We ran detailed balance with unit sticking on rev-vdW-DF2 on CH3CH2CHCH2(ads) on Ru(0001) (remark: this method missed its lab check on binding energies) and found that its log10 of the rate constant for desorption in s⁻¹ at 200 °C is 0.6, its log10 of the rate constant for desorption in s⁻¹ at 300 °C is 3.6 and its log10 of the rate constant for desorption in s⁻¹ at 400 °C is 5.7.
When Si3H8(ads) on TiSi(210) (Si-term., b < c < a) is calculated with detailed balance with unit sticking on r2SCAN+rVV10//rev-vdW-DF2 (remark: the same calculation in rev-vdW-DF2 missed its lab check on binding energies; an adsorbate has partly split), the log10 of the rate constant for desorption in s⁻¹ at 200 °C is -5.8, the log10 of the rate constant for desorption in s⁻¹ at 300 °C is -1.4 and the log10 of the rate constant for desorption in s⁻¹ at 400 °C is 1.7.
When TiI4/γ-TiAl(110) (Al-terminated) is calculated with detailed balance with unit sticking on optB88-vdW//rev-vdW-DF2 (remark: the same calculation in rev-vdW-DF2 missed its lab check on binding energies; an adsorbed state has a lower form, perhaps behind a barrier), the log10 of the rate constant for desorption in s⁻¹ at 200 °C is 5.6, the log10 of the rate constant for desorption in s⁻¹ at 300 °C is 7.5 and the log10 of the rate constant for desorption in s⁻¹ at 400 °C is 8.8.
When Al(CH3CH(CH2)CH3)F2 adsorbed at the Al/Ir-terminated (110) face of IrAl is calculated with detailed balance with unit sticking on rev-vdW-DF2 (remark: this method missed its lab check on binding energies), the log10 of the rate constant for desorption in s⁻¹ at 200 °C is -4.4, the log10 of the rate constant for desorption in s⁻¹ at 300 °C is -0.4 and the log10 of the rate constant for desorption in s⁻¹ at 400 °C is 2.3.
When SiI3OH on Si-terminated h-MoSi2(10-11) is calculated with detailed balance with unit sticking on optB88-vdW//rev-vdW-DF2 (remark: the same calculation in rev-vdW-DF2 missed its lab check on binding energies), the log10 of the rate constant for desorption in s⁻¹ at 200 °C is 8.9, the log10 of the rate constant for desorption in s⁻¹ at 300 °C is 10.4 and the log10 of the rate constant for desorption in s⁻¹ at 400 °C is 11.5.
When Mo((CH3)3CN)2(N(CH3)2)2 adsorbed on Mo(110) is calculated with detailed balance with unit sticking on r2SCAN+rVV10//rev-vdW-DF2 (remark: the same calculation in rev-vdW-DF2 missed its lab check on binding energies), the log10 of the rate constant for desorption in s⁻¹ at 200 °C is -32.9, the log10 of the rate constant for desorption in s⁻¹ at 300 °C is -23.0 and the log10 of the rate constant for desorption in s⁻¹ at 400 °C is -16.1.
We ran detailed balance with unit sticking on optB88-vdW//rev-vdW-DF2 on atomic Cl adsorbed on Sc/Si-terminated ScSi(010) (axes c < a < b) (remark: the same calculation in rev-vdW-DF2 missed its lab check on binding energies; the program warned about an electronic state) and found that its log10 of the rate constant for desorption in s⁻¹ at 200 °C is -37.3, its log10 of the rate constant for desorption in s⁻¹ at 300 °C is -28.3 and its log10 of the rate constant for desorption in s⁻¹ at 400 °C is -22.0.
We ran detailed balance with unit sticking on rev-vdW-DF2 on adsorbed RuO4 on Al-terminated RuAl(100) (remark: this method missed its lab check on binding energies; the surface itself rearranges) and found that its log10 of the rate constant for desorption in s⁻¹ at 200 °C is -65.1, its log10 of the rate constant for desorption in s⁻¹ at 300 °C is -50.6 and its log10 of the rate constant for desorption in s⁻¹ at 400 °C is -40.4.
We ran detailed balance with unit sticking on r2SCAN+rVV10//rev-vdW-DF2 on CH3NCH2 adsorbed on Si-terminated HfSi(210) (axes b < c < a) (remark: the same calculation in rev-vdW-DF2 missed its lab check on binding energies) and found that its log10 of the rate constant for desorption in s⁻¹ at 200 °C is -0.5, its log10 of the rate constant for desorption in s⁻¹ at 300 °C is 2.7 and its log10 of the rate constant for desorption in s⁻¹ at 400 °C is 4.9.
When Al(Me-amd)(C2H5)2 adsorbed on Al/Ni-terminated NiAl(110) (Me-amd: N,N'-dimethylacetamidinate) is calculated with detailed balance with unit sticking on r2SCAN+rVV10//rev-vdW-DF2 (remark: the same calculation in rev-vdW-DF2 missed its lab check on binding energies), the log10 of the rate constant for desorption in s⁻¹ at 200 °C is 5.0, the log10 of the rate constant for desorption in s⁻¹ at 300 °C is 7.8 and the log10 of the rate constant for desorption in s⁻¹ at 400 °C is 9.8.
We ran detailed balance with unit sticking on optB88-vdW//rev-vdW-DF2 on BF3 adsorbed on Ir(111) (remark: the same calculation in rev-vdW-DF2 missed its lab check on binding energies) and found that its log10 of the rate constant for desorption in s⁻¹ at 200 °C is 12.1, its log10 of the rate constant for desorption in s⁻¹ at 300 °C is 12.4 and its log10 of the rate constant for desorption in s⁻¹ at 400 °C is 12.6.
When adsorbed MoBr3 on Si-terminated Mo3Si(110) is calculated with detailed balance with unit sticking on r2SCAN+rVV10//rev-vdW-DF2 (remark: the same calculation in rev-vdW-DF2 missed its lab check on binding energies), the log10 of the rate constant for desorption in s⁻¹ at 200 °C is -26.5, the log10 of the rate constant for desorption in s⁻¹ at 300 °C is -18.7 and the log10 of the rate constant for desorption in s⁻¹ at 400 °C is -13.2.